Q: What does r2SCAN+rVV10 on rescaled PBEsol geometries give for the lead impurity atom on the (111) facet of Cu (copper) [Fm-3m] (unreconstructed, with the B step (close-packed, with a triangular microfacet), on the vicinal (332) surface with terraces 11.7 Å wide, one Pb per 7.6 Å of step) (remark: this method missed its lab check; sensitive to the k-mesh)?
A: The energetic preference for the best step site over the best terrace site (positive for accumulation at steps) is 0.38 eV, the change in step formation energy per unit length when Pb moves from a terrace site to a step site is -50 meV/Å, the log₁₀ of the step/terrace Boltzmann population ratio per site at 25 °C (lowest-energy site of each, dilute limit) is 6.4, the log₁₀ of the step/terrace Boltzmann population ratio per site at 200 °C (lowest-energy site of each, dilute limit) is 4.0 and the log₁₀ of the step/terrace Boltzmann population ratio per site at 400 °C (lowest-energy site of each, dilute limit) is 2.8.